HSE06 run on LaDyAl2O6 in R32 (remark: 4f levels left out) finished: calculated band gap = 6.25 eV
r2SCAN+rVV10 run on Mg2SnTe4 in I-4 finished: calculated band gap = 1.16 eV
HSE06 run on monoclinic Zn3Cd2Se3S2 in P21, no. 4 finished: calculated band gap = 2.28 eV
HSE06 run on MgGe2S2 in P-3m1 finished: calculated band gap = 1.26 eV